Simulation summary

Co3 Gd1 in C2/m, monoclinic, hydrogen at an interstitial site by DFT (r2SCAN) => binding energy of one added H atom 0.16 eV, volume that one added H atom takes up 2.0 Å³, change of the cell's net moment with one H atom added 0.55 μB
Ca3 Pt2 in R-3, rhombohedral, hydrogen at an interstitial site by DFT (r2SCAN) => binding energy of one added H atom 0.56 eV, volume that one added H atom takes up -5.7 Å³, change of the cell's net moment with one H atom added 0.00 μB
Lu3 Pd8 Zr4 in I4mm, tetragonal, hydrogen at an interstitial site by DFT (r2SCAN) => binding energy of one added H atom 0.92 eV, volume that one added H atom takes up 2.6 Å³, change of the cell's net moment with one H atom added 0.00 μB
Ge4 Si2 Ta3 in C222, orthorhombic, hydrogen at an interstitial site by DFT (r2SCAN) => binding energy of one added H atom -0.96 eV, volume that one added H atom takes up 3.7 Å³, change of the cell's net moment with one H atom added 0.00 μB
Al6 La1 Sr1 in P4/nmm, tetragonal, hydrogen at an interstitial site by DFT (r2SCAN) => binding energy of one added H atom 0.68 eV, volume that one added H atom takes up -1.7 Å³, change of the cell's net moment with one H atom added 1.18 μB
B4 Co4 Sc1 in I4_1/acd, tetragonal, hydrogen at an interstitial site by DFT (r2SCAN) => binding energy of one added H atom -0.72 eV, volume that one added H atom takes up -0.4 Å³, change of the cell's net moment with one H atom added -2.17 μB
Al4 Ca1 in I4/mmm, tetragonal, hydrogen at an interstitial site by DFT (r2SCAN) => binding energy of one added H atom -0.55 eV, volume that one added H atom takes up 2.2 Å³, change of the cell's net moment with one H atom added 0.00 μB
Lu1 Pd1 in Pnma, orthorhombic, hydrogen at an interstitial site by DFT (r2SCAN) => binding energy of one added H atom 0.19 eV, volume that one added H atom takes up 3.1 Å³, change of the cell's net moment with one H atom added 0.00 μB
Sm2MgSiO6 in R-3, interstitial H by DFT (r2SCAN) (remark: 4f moments left out) => binding energy of one added H atom -3.40 eV, volume that one added H atom takes up 5.1 Å³, change of the cell's net moment with one H atom added 1 μB
ThCu4Al8 in I4/mmm, interstitial H by DFT (r2SCAN) => binding energy of one added H atom -0.61 eV, volume that one added H atom takes up 1.8 Å³, change of the cell's net moment with one H atom added 0.00 μB
Ac1 Ga2 Ru1 in Cmcm, orthorhombic, hydrogen at an interstitial site by DFT (r2SCAN) => binding energy of one added H atom 0.34 eV, volume that one added H atom takes up -0.6 Å³, change of the cell's net moment with one H atom added 0.00 μB
chalcopyrite BeCN2 in I-42d, tetragonal, hydrogen at an interstitial site by DFT (r2SCAN) => binding energy of one added H atom -2.41 eV, volume that one added H atom takes up 6.8 Å³, change of the cell's net moment with one H atom added 0.99 μB